First-principles data

| crystal | space group | case | method | substitution energy [eV] |
|---|---|---|---|---|
| AlTi3C | R-3m, No. 166 | palladium substitutional on aluminum (PdAl), 1 in 7 | PBEsol | -0.04 |